{"compound": "In3N2P", "space_group": "P1, #1", "system": "neutral native P interstitial (P_{i}), supercell size: 24 atoms, reference: pure elements", "method": "hybrid DFT (HSE06)", "energy of formation [eV]": 2.5}
{"compound": "tantalum tungsten vanadium sulfide (Ta2WVS8)", "space_group": "P3m1, #156", "system": "neutral S monovacancy (v_{S}) (site 5 of 8), supercell size: 36 atoms, reference: pure elements", "method": "DFT (LDA)", "remark": "doubtful: it includes the strain energy of another functional's geometry", "energy of formation [eV]": 1.4}